{"compound": "ZB GaAs", "system": "Ga vacancy defect, net spin 3 μB at charge 0 and 2 μB at charge -1", "method": "HSE06", "remark": "the spin is unsure; from an extrapolated curve; such barriers missed their lab check, and real ones can be far lower", "classical electron capture barrier at charge 0 from the configuration coordinate diagram [eV]": 0.56, "Eb,p (classical, CC diagram, q = -1 before capture) [eV]": 0.00}
{"compound": "elementary step CH₂OH* → HCHO* + H* over the silicon-terminated (021) facet of C49-phase TiSi₂ (axis convention a < c < b)", "method": "rev-vdW-DF2", "remark": "this method missed its lab check", "Ea from the adsorbed reactant [eV]": 0.70}
{"compound": "hydroxylated α-Al₂O₃(0001) with a bridging OH density of 15.3 nm⁻²", "system": "band of the antisymmetric Mo-F stretch of F bonded to Mo (the lower in wavenumber of 2 such; 2 modes per cell) at the reacting site after the step O-MoF5* + H2O → O-MoF4(OH)* + HF (earlier: MoF6 binds at O-H and loses F as HF), 1.4 nm² cell", "method": "r²SCAN+rVV10", "remark": "the product may have lower forms; less sure, as it couples to atoms that were held", "band composition (share of the assigned motion) [%]": 75}
{"compound": "gaseous B(CH2Ph)Cl2", "system": "name: (benzyl)dichloroborane", "method": "binary-encounter-Bethe (BEB) theory on Hartree-Fock orbitals with an ωB97M-V threshold", "remark": "not checked against measurements", "total electron impact ionisation cross-section at 10 eV [Å²]": 0.318, "total electron impact ionisation cross-section at 12 eV [Å²]": 1.04, "total electron impact ionisation cross-section at 15 eV [Å²]": 3.01, "total electron impact ionisation cross-section at 20 eV [Å²]": 7.70, "total electron impact ionisation cross-section at 30 eV [Å²]": 14.8, "total electron impact ionisation cross-section at 50 eV [Å²]": 20.9}
{"compound": "gaseous Al(nBu)Cl2", "system": "name: butyldichloroaluminium", "method": "binary-encounter-Bethe (BEB) theory on Hartree-Fock orbitals with an ωB97M-V threshold", "remark": "not checked against measurements", "Maxwellian EII rate coefficient at kT_e = 2 eV [m³/s]": 2.8e-16, "Maxwellian EII rate coefficient at kT_e = 3 eV [m³/s]": 2.8e-15, "Maxwellian EII rate coefficient at kT_e = 5 eV [m³/s]": 2.2e-14, "Maxwellian EII rate coefficient at kT_e = 10 eV [m³/s]": 1.2e-13}
{"compound": "Ru(0001)/a-SiO₂/Ru(0001) MIM structure with 1.1 added oxygen atoms per nm²", "system": "O atom (bonded to 2 Si at 1.61 to 1.62 Å with an angle of 146°; 2.5 Å from the defect's centre; 3.5 Å into the amorphous SiO2 from the electrode's outer plane) at F on O's site (2.4 Å into the amorphous SiO2 from the electrode's outer plane) in a stack", "method": "r2SCAN", "remark": "one small model of the interface", "net atomic charge of O from Bader analysis of the ground state [e]": -1.68, "increase in electron population on the core-hole atom from states within about 1 eV of the Fermi energy": 0.00}
{"compound": "low-k organosilicate glass (SiCOH) with a 1:3 CH3:Si ratio (Si₃₀C₁₀O₅₅H₃₀ supercell)", "system": "one He atom, at one cell's lowest site, centred 3.09 Å from the nearest atom of the undisturbed glass, closest contact He to H 3.10 Å", "method": "r²SCAN+rVV10", "remark": "not checked against measurements; the glass is a bond-switching model", "binding energy of the dissolved species in the host (free gas as zero, negative if bound) [eV]": -0.03, "E_sol(with ZPE) − E_sol(without ZPE) [eV]": 0.01}
{"compound": "HfO₂ (monoclinic, P21/c) with an overall Sr cation-site occupancy of 6.25%, a compensating O-site vacancy fraction of 3.12% and dopants filling in sequence consecutive cation planes parallel to the polar phase's ac plane", "system": "stress-free, Hf30Sr2O62 cell", "method": "HSE06 on r²SCAN+rVV10 geometries", "remark": "not checked against measurements", "calculated energy band gap (counting any defect levels) [eV]": 5.77}
{"compound": "the reaction CH3CH2CH2CH3* → CH3CH2CH2CH2* + H* on Ni/Si-terminated NiSi(111)", "method": "rev-vdW-DF2", "length of the breaking C-H bond in the transition state [angstrom]": 1.43, "absolute value of the transition-state imaginary frequency, frozen slab [cm-1]": 1292, "net QTAIM charge on the adsorbate in the transition state [e]": -0.28, "ΔE_ZPE‡ for the forward reaction [eV]": -0.17}
{"compound": "monoclinic HfO2", "space_group": "P21/c", "system": "interstitial H next to interstitial N, net spin 1 μB at charge -1 and 0 μB at charge -2, in a metastable form at charge -2", "method": "r2SCAN", "remark": "one charge is never the lowest (negative U); the same atoms are lower as another defect; such values missed their lab check", "emission FWHM at 0 K for electron capture in charge state -1 [eV]": 0.57}
{"compound": "dissociation of adsorbed OH into adsorbed H and O on Pt(111)", "method": "harmonic transition-state theory on RPBE//rev-vdW-DF2", "log10 of the forward rate coefficient in s⁻¹ at 200 °C": 3.3, "log10 of the forward rate coefficient in s⁻¹ at 300 °C": 5.0, "log10 of the forward rate coefficient in s⁻¹ at 400 °C": 6.2, "log10 of the reverse rate constant in s⁻¹ at 300 °C, per site at unit coverages": 5.0}
{"compound": "In-Ga-Zn oxide (amorphous, 3:1:1 metal atomic ratio)", "system": "In atom (bonded to 6 O at 2.15 to 2.40 Å), defect-free, quenched sample 1", "method": "r²SCAN with semicore states", "remark": "such values missed their lab check, which had only other elements; a learned potential made the glass", "¹¹⁵In C_Q [MHz]": 174}
{"compound": "gaseous MoOF4", "system": "10 Pa in 100 Pa of N2", "method": "unimolecular rate theory on ωB97M-V//PBE0-D3(BJ)", "remark": "this method missed its lab check on main-group rates", "common logarithm of the upper bound to the total one-step unimolecular thermal decomposition rate in s⁻¹ at 100 °C": -39.3, "common logarithm of the upper bound to the total one-step unimolecular thermal decomposition rate in s⁻¹ at 200 °C": -27.2, "common logarithm of the upper bound to the total one-step unimolecular thermal decomposition rate in s⁻¹ at 300 °C": -19.4, "common logarithm of the upper bound to the total one-step unimolecular thermal decomposition rate in s⁻¹ at 400 °C": -14.2}
{"compound": "H-covered Ge(001)-2×1", "system": "reaction C (second layer) + Ge (top layer) → C (top layer) + Ge (second layer) (direct exchange between the top two layers; the two bonded atoms swap places directly, with no adatom or vacancy to help), 2.56 nm² cell", "method": "HSE06-D3(BJ)//r²SCAN+rVV10 with a ωB97M-V cluster correction", "remark": "not checked against measurements", "ΔrE [eV]": -0.90}
{"compound": "TiN", "space_group": "Fm3̄m", "system": "in tension along [221], other stresses relaxed", "method": "RPBE", "remark": "past the first instability in r2SCAN", "σ_true at 30% tensile strain [GPa]": 51.7, "σ_true at 32.5% tensile strain [GPa]": 51.3, "σ_true at 35% tensile strain [GPa]": 50.6}
{"compound": "Ca replacing Al at the 180° (101̄0) DW in wurtzite-phase AlN", "system": "the zigzag inversion boundary IDB*, charge -1, one defect per 185 Å² of wall, wall moving held flat", "method": "LDA on r²SCAN+rVV10 geometries", "remark": "not checked against measurements", "activation energy for motion of an equal area of pristine domain wall [eV]": 5.791}